Calculated properties

HSE06 run on NiAu₄Li in P4/mmm finished: formation energy = -0.1 eV/atom
PBEsol run on RbMg4SbBi2 in P4/mmm (remark: without LO-TO splitting) finished: highest zone-center phonon = 263 cm-1
rVV10 run on SrCaBi₄O₈ in Cm, +2.4% isotropic strain within the (100) plane (remark: without LO-TO splitting) finished: highest zone-center phonon = 635 cm-1
PBEsol run on Y2Sc in Cmcm finished: resistivity at 300 K = 63 μΩ cm